GaN, Si_{Ga}-Li_{Ga} pair, charge +1, spin 1, about C1 symmetry, nucleus: Si with 4 N at 1.73 to 1.80 Å, part of the defect, 3.87 Å from the atom with the most spin / DD-PBE0 on HSE06 geometries / net spin on the atom (in its Voronoi cell): -0.001 electrons
monoclinic ZrO2 (space group P21/c), Nb on Zr's site next to a vacancy of O, charge +2, spin 1/2, on the O site with 3 Zr at a mean 2.09 Å, about C1 symmetry, nucleus: Zr with 6 O at 2.04 to 2.24 Å, 3.57 Å from the atom with the most spin / hybrid DFT (HSE06) / net spin on the atom (in its Voronoi cell): 0.047 electrons / net s spin on the atom (in its PAW sphere): 0.001 electrons / net p spin on the atom (in its PAW sphere): 0.001 electrons / net d spin on the atom (in its PAW sphere): 0.021 electrons
m-HfO2, Y_{Hf}-C_{O} pair, charge +2, spin 1/2, on the O site with 3 Hf at a mean 2.08 Å, about C1 symmetry, nucleus: Hf with 7 O at 2.09 to 2.20 Å, 2.92 Å from the atom with the most spin / PBEsol on HSE06 geometries / net spin on the atom (in its Voronoi cell): 0.013 electrons
diamond cubic Si (space group Fd-3m), Ag on Si's site next to interstitial H, charge 0, spin 1, about C3v symmetry, nucleus: Si with 4 Si at 2.35 to 2.36 Å, 5.8 Å from the atom with the most spin, mean of 6 alike / PBEsol on HSE06 geometries (remark: not fully relaxed) / net spin on the atom (in its Voronoi cell): 0.016 electrons
ordered Hf0.5Zr0.5O2 (space group No. 7), Y_{Zr}-Ti_{Hf} pair, polar orthorhombic phase, Hf and Zr in alternate (001) planes, charge 0, spin 1/2, about C1 symmetry, nucleus: Hf with 7 O at 2.09 to 2.25 Å, 2.11 Å from the atom with the most spin / hybrid DFT (HSE06) (remark: a lower, rearranged state exists) / net spin on the atom (in its Voronoi cell): -0.005 electrons / net p spin on the atom (in its PAW sphere): -0.001 electrons / net d spin on the atom (in its PAW sphere): -0.005 electrons
beta-SiC, Al_{Si}-Al_{Si} pair, 3C polytype, charge -1, spin 1/2, about C2v symmetry, nucleus: Si with 4 C at 1.87 to 1.90 Å, 4.78 Å from the atom with the most spin, mean of 2 alike / r2SCAN on HSE06 geometries / net spin on the atom (in its Voronoi cell): 0.007 electrons
HfSiO4 (space group No. 141), Si_{Hf}-Al_{Si} pair, charge -2, spin 1/2, about C1 symmetry, nucleus: Hf with 8 O at 2.07 to 2.25 Å, 3.15 Å from the atom with the most spin / hybrid DFT (HSE06) / net spin on the atom (in its Voronoi cell): 0.002 electrons / net d spin on the atom (in its PAW sphere): 0.001 electrons
hexagonal La2O3 (space group No. 164), Ni_{La}, charge -2, spin 1/2, about C1 symmetry, nucleus: La with 7 O at 2.37 to 2.72 Å and 1 Ni at 3.02 Å, 3.02 Å from the atom with the most spin / DD-PBE0 on HSE06 geometries / net spin on the atom (in its Voronoi cell): -0.007 electrons